{"formula": "CuIn2Pd2", "sg": "C2/m, #12", "case": "on the lattice of Au2CuIn2", "xc": "PBEsol+DMFT", "largest paramagnetic-state d-shell local moment at long times [μ_B]": 0.014, "max. d-shell μ_inst [μ_B]": 0.630, "effective mass enhancement": 1.015}
{"formula": "Cl3KZn", "sg": "Pm-3m, #221", "xc": "r²SCAN", "shear modulus (VRH average) [GPa]": 20.92, "Young's modulus (Voigt–Reuss–Hill average) [GPa]": 53.88, "elastic stiffness c11 [GPa]": 67.57, "elastic stiffness c12 [GPa]": 29.61, "elastic stiffness c44 [GPa]": 22.33}
{"formula": "N4RuZr4", "sg": "I4/m, #87", "xc": "GGA-PBEsol", "V/N [Å^3/atom]": 12.5}
{"formula": "Fe3MnSn4", "sg": "R3, #146", "xc": "PET-OMat-S (machine-learned potential)", "remark": "without LO-TO splitting", "ω_max(Γ) [cm-1]": 227}
{"formula": "NiIn5", "sg": "I4/mcm", "case": "+1.5% biaxial strain in the (001) plane, other dimensions held", "xc": "LDA", "density of states N(E) averaged over approximately EF ± 0.4 eV [states/eV per atom]": 0.372}
{"formula": "Bi2CeCoNi", "sg": "P4/nmm, #129", "xc": "r²SCAN", "remark": "doubtful", "calculated energy band gap [eV]": 0.00}
{"formula": "TiRuFeAl", "sg": "F-43m", "xc": "SCAN+rVV10", "V/N [Å^3/atom]": 13.0}
{"formula": "GaInMo2O8", "sg": "Imm2, #44", "case": "at 7.5 GPa", "xc": "LAK", "density of states N(E) averaged over approximately EF ± 0.4 eV [states/eV per atom]": 0.201, "spin polarization ratio near the Fermi energy [%]": 91.91, "largest local spin magnetic moment μ_spin [μ_B]": 1.270}
{"formula": "Hf2CoIn", "sg": "P4/mmm", "case": "no spin", "xc": "HISS", "calculated energy band gap [eV]": 0.00}
{"formula": "MgSSeZn", "sg": "R3m, #160", "case": "+2% biaxial strain in the (10-10) plane, other dimensions held", "xc": "GGA-PBEsol", "lowest optical phonon frequency at Γ (imaginary shown as negative) [cm-1]": 71.18}
{"formula": "Ga2In3N7Sc2", "sg": "I4mm, #107", "xc": "GGA-PBEsol", "density of states N(E) averaged over approximately EF ± 0.4 eV [states/eV per atom]": 0.082}
{"formula": "CeCs2I6", "sg": "P-3m1, #164", "xc": "r²SCAN", "V/N [Å^3/atom]": 47.9}
{"formula": "Be2Cd6Se5Te3", "sg": "P3m1, #156", "xc": "HSE", "remark": "doubtful: it includes the strain energy of another functional's geometry", "formation energy [eV atom⁻¹]": -0.61}
{"formula": "Al4As4InP", "sg": "R3m, #160", "xc": "LDA", "calculated minimum direct band gap [eV]": 1.171}
{"formula": "AgAl4Ni3", "sg": "P-4m2, #115", "case": "-0.8% uniaxial strain along [001]", "xc": "r²SCAN", "unit-cell parameter a [Å]": 3.701, "lattice constant c [Å]": 7.689, "mass density [g/cc]": 6.177, "average distance from each atom to its closest neighbor [Å]": 2.509, "shortest bond length from Ni to its first coordination sphere [Å]": 2.495, "maximum first-shell Ni–neighbour separation r_max [Å]": 2.853}
{"formula": "Ag4Au5Zn", "sg": "P2/m, #10", "case": "-0.5% uniaxial strain along [100]", "xc": "HSE", "density of states N(E) averaged over approximately EF ± 0.2 eV [states/eV per atom]": 0.235, "strain energy Es [meV/atom]": 0.142, "applied uniaxial stress (σ > 0 for tension) [GPa]": 0.412}
{"formula": "chalcopyrite CuGaTe2", "sg": "I-42d, #122", "case": "+0.5% uniaxial strain along [110]", "experiment": "unstrained CuGaTe2 (chalcopyrite, I-42d): a = 6.013, c = 11.93 Å (298 K), density 5.95 g/cm³ (298 K)", "xc": "HSE", "unit-cell parameter a [Å]": 6.078, "lattice constant c [Å]": 12.00, "mass density [g/cc]": 5.821, "average distance from each atom to its closest neighbor [Å]": 2.608, "shortest bond length from Te to its first coordination sphere [Å]": 2.596, "maximum first-shell Te–neighbour separation r_max [Å]": 2.645}
{"formula": "Ge5N8Si", "sg": "Pm, #6", "case": "+1.8% shear strain between [001] and [010]", "xc": "HSE", "calculated energy band gap [eV]": 4.23}
{"formula": "Ag4CoNi2Pt", "sg": "I4mm, #107", "xc": "GGA-PBEsol", "transverse sound velocity vt of the polycrystalline aggregate [km/s]": 2.076, "elastic Debye temperature θD [K]": 287.9}
{"formula": "NaCuIn2Se4", "sg": "I-42m", "xc": "MACE-MPA-0 (machine-learned potential)", "incompressibility [GPa]": 39}
{"formula": "V4MnIr5", "sg": "P4/mmm", "xc": "MACE-MPA-0 (machine-learned potential)", "formation energy [eV atom⁻¹]": -0.44}
{"formula": "C22H10Cl4N2", "sg": "P-1, #2", "case": "at 3 GPa", "xc": "HSE06+D3", "calculated energy band gap [eV]": 2.01}
{"formula": "CoRu5W2", "sg": "Amm2, #38", "xc": "GGA-PBEsol", "incompressibility [GPa]": 334}
{"formula": "Mn4NO", "sg": "I41md", "xc": "r²SCAN", "remark": "not the ground state; doubtful: it relaxed to a cell whose proportions differ from the given one's by over 8%", "formation energy [eV atom⁻¹]": -0.65}